At the DFT (r2SCAN) level, an Hf atom inserted into amorphous Si3N4 (for q = +4, averaged over cells with only the lowest-energy site of each counted) (remark: this method missed its lab check; a learned potential made the glass; the guest binds to a flaw of the glass in some cells) shows a d_min(Hf–X), X = any neighbouring atom of 2.00 Å.